According to GGA-PBEsol, YCrO3 (space group Pm-3m) (remark: not the ground state) has a net magnetic moment μ of 0.59 μB per atom. At the r²SCAN level, CoNiIn2 (space group P4/mmm) (+2% biaxial strain in the (100) plane) (remark: doubtful) shows a mean atomic volume of 15.5 Å³ per atom.